r2SCAN gives barium gold oxide (Ba5Au2O8) in I4/mmm, tetragonal a m_h* (harmonic average over directions) of 1.958 m_e.

r2SCAN+D3(BJ) predicts that a 2D sheet of nickel oxide (NiO2) in P63mc, hexagonal (thickness 1 layer) (remark: doubtful: two programs disagree under rVV10) has a m_h* (harmonic average over directions) of 3.707 m_e.